{"compound": "clean TiN(100)", "system": "inhibitor layer of butylsilane (bound by SiH3(nBu) → SiC4H11* + ½ H2), lateral cell area: 1.78 nm²", "method": "r2SCAN+rVV10", "remark": "this method missed its lab check on layers' densities and losses; its electronic state is in doubt", "reaction energy per added molecule (from 2.2 to 3.4 per nm²) [eV]": -0.18, "reaction energy per added molecule (from 3.4 to 3.9 per nm²) [eV]": -0.26, "reaction energy per added molecule (from 3.9 to 4.5 per nm²) [eV]": -0.24, "reaction energy per added molecule (from 4.5 to 5 per nm²) [eV]": -0.49}
{"compound": "bare (101) surface of anatase TiO2", "system": "ordered monolayer of the phosphonic acid C12H27O3P (R-PO(OH)2 → RPO3H* + H*, R = dodecyl, H* on a surface anion)", "method": "r2SCAN+rVV10 on rev-vdW-DF2 geometries", "remark": "not checked against measurements; a small difference, which magnifies errors", "reaction energy per added molecule (on going from 2.58 to 3.45 per nm², negative if favourable) [eV]": -2.8}
{"compound": "adsorbate-free monoclinic HfO2(001) surface", "system": "ordered monolayer of the thiol C12H10S (R-SH → RS* + H*, R = biphenyl-4-yl, H* on a surface anion)", "method": "optB88-vdW on rev-vdW-DF2 geometries", "remark": "not checked against measurements; a small difference, which magnifies errors; at one density or more, includes a rearrangement of the surface", "reaction energy per added molecule (on going from 2.53 to 3.79 per nm², negative if favourable) [eV]": -2.0}
{"compound": "clean Ru(0001)", "system": "inhibitor layer of benzotriazole (bound by benzotriazole → C6H5N3*), lateral cell area: 1.57 nm²", "method": "r2SCAN+rVV10", "remark": "this method missed its lab check on layers' densities and losses", "reaction energy per added molecule (from 0 to 0.6 per nm²) [eV]": -4.78, "reaction energy per added molecule (from 0.6 to 1.3 per nm²) [eV]": -4.36, "reaction energy per added molecule (from 1.3 to 1.9 per nm²) [eV]": -3.46, "reaction energy per added molecule (from 1.9 to 2.5 per nm²) [eV]": -2.37}
{"compound": "amorphous SiO2 with 4.1 OH per 100 Å² of surface", "system": "inhibitor layer of (dimethylamino)dimethyl(3,3,3-trifluoropropyl)silane (bound by SiMe2(C2H4CF3)(NMe2) + H* → SiC5H10F3* + C2H7N), lateral cell area: 1.45 nm²", "method": "r2SCAN+rVV10", "remark": "this method missed its lab check on layers' densities and losses; one patch of a glass that a learned potential made; the slab has a lower form", "reaction energy per added molecule (from 0 to 0.7 per nm²) [eV]": -1.22, "reaction energy per added molecule (from 0.7 to 1.4 per nm²) [eV]": -1.17, "reaction energy per added molecule (from 1.4 to 2.1 per nm²) [eV]": -1.05, "reaction energy per added molecule (from 2.1 to 2.8 per nm²) [eV]": -0.65}
{"compound": "bare Cu2O(111)", "system": "ordered monolayer of the sulfonic acid C18H38O3S (R-SO3H → RSO3* + H*, R = octadecyl, H* on a surface anion)", "method": "rev-vdW-DF2", "remark": "not checked against measurements; a non-stoichiometric surface may be more stable; a small difference, which magnifies errors; at one density or more, not every molecule is bonded to the surface; at one density or more, protons moved, so the layer isn't quite the equation's product; at one density or more, includes a rearrangement of the surface", "reaction energy per added molecule (on going from 3.23 to 4.84 per nm², negative if favourable) [eV]": -2.1}
{"compound": "bare Cu(111)", "system": "inhibitor layer of imidazole (bound by imidazole → C3H3N2* + ½ H2), 1.48 nm² cell", "method": "rev-vdW-DF2//r2SCAN+rVV10", "remark": "r2SCAN+rVV10 missed its lab check on layers' densities and losses", "reaction energy per added molecule (from 0 to 0.7 per nm²) [eV]": -0.48, "reaction energy per added molecule (from 0.7 to 1.3 per nm²) [eV]": -0.41, "reaction energy per added molecule (from 1.3 to 2 per nm²) [eV]": -0.44, "reaction energy per added molecule (from 2 to 2.7 per nm²) [eV]": -0.27, "reaction energy per added molecule (from 2.7 to 3.4 per nm²) [eV]": -0.44, "reaction energy per added molecule (from 3.4 to 4 per nm²) [eV]": -0.32}
{"compound": "clean C54-TiSi2(001) surface", "system": "inhibitor layer of butylphosphonic acid (bound by BuPO3H2 → PC4H10O3* + H*), lateral cell area: 1.57 nm²", "method": "optB88-vdW//r2SCAN+rVV10", "remark": "r2SCAN+rVV10 missed its lab check on layers' densities and losses; sensitive to the site; the slab has a lower form", "reaction energy per added molecule (from 0 to 0.6 per nm²) [eV]": -3.50, "reaction energy per added molecule (from 0.6 to 1.3 per nm²) [eV]": -3.64, "reaction energy per added molecule (from 1.3 to 1.9 per nm²) [eV]": -3.16, "reaction energy per added molecule (from 1.9 to 2.6 per nm²) [eV]": -3.18, "reaction energy per added molecule (from 2.6 to 3.2 per nm²) [eV]": -2.98, "reaction energy per added molecule (from 3.2 to 3.8 per nm²) [eV]": -2.54}